Simulation summary

r²SCAN+rVV10 gives the reaction OH* + EtSH → SEt* + H2O (EtSH = ethanethiol) on methyl-terminated amorphous SiO2 with residual OH (2.8 Si-CH3 and 1.4 OH per nm²), a model of SiOCH (A = 1.45 nm² per cell) (remark: one patch of a glass that a learned potential made; the slab may have a lower form) a length of the new Si-S bond in the product of 2.10 Å.